{"formula": "freestanding HfO₂ membrane with (101) faces and 8 cation layers, derived from the polar oIII polymorph (Pca2_1)", "case": "polar axis along c, each face with 3 extra O in peroxide form per 36 Å² surface cell", "xc": "LDA on r2SCAN+rVV10 geometries", "remark": "not checked against measurements; includes the effect of the field from its faces' net charge; it may have no barrier to the lower form; only metastable", "excess energy per surface area (mean of both faces, relative to the crystal and free O2 at 0 K) [J/m²]": 2.118, "energy relative to the bulk monoclinic (P21/c) phase and free O2 at 0 K [meV per cation]": 650.0, "energy change from the bare film (per O added as a peroxide, taking up O2, negative if favorable) [eV]": -0.067}
{"formula": "freestanding Hf₀.₅Zr₀.₅O₂ membrane with (001) faces and 12 cation layers, derived from the polar oIII polymorph (Pca2_1)", "case": "polar c axis, alternating Hf/Zr layers, bare surfaces named for the polarization before relaxation", "xc": "PBEsol on r2SCAN+rVV10 geometries", "remark": "not checked against measurements; the film left that phase as it relaxed, and what it became depends on the search", "excess energy per surface area (mean of both faces, relative to the crystal) [J/m²]": 1.660, "energy relative to the bulk monoclinic (P21/c) phase [meV per cation]": 284.2, "vacuum level at the polarization's positive face minus that at its negative face [eV]": -0.01}